When polar Pca2₁ ZrO2 containing Sr on 3.12% of cation sites together with compensating O-site vacancies on 1.56% of O sites (biaxially strained (+1%) (111) film, single Zr31SrO63 SQS, coherent polarization reversal by exchange of the polar and nonpolar spacer layers) is calculated with PBEsol (remark: not checked against measurements), the switching barrier E_b is 39.2 meV per formula unit, the relative energy of the reversed state (initial state = 0, dopants not redistributed) is 16.3 meV per formula unit and the half the switched polarization along c is 47.6 μC cm⁻².

We ran r2SCAN+rVV10 on wurtzite-structure AlN containing 4.17 at.% magnesium and 2.08 at.% vanadium relative to total cations (stress-free, single Al45Mg2VN48 special quasirandom structure, lowest-barrier path found without constraints for polarization reversal in 48 formula units) (remark: not checked against measurements) and found that its switching barrier E_b is 87.9 meV per formula unit.

We ran r2SCAN on GaN (wurtzite), B content 4.17% of cation sites ((0001) film, ε_xx = ε_yy = +3%, single SQS cell (Ga46B2N48), lowest unconstrained switching pathway found, 48 f.u. switched) (remark: not checked against measurements) and found that its switching barrier E_b is 95.5 meV per formula unit.

We ran r2SCAN+rVV10 on polar orthorhombic (Pca21) HfO2 ((001) film at +3% biaxial strain, uniform polarization reversal with the polar and spacer layers swapping roles) (remark: not checked against measurements) and found that its switching barrier E_b is 51.9 meV per formula unit and its half the switched polarization along c is 41.3 μC cm⁻².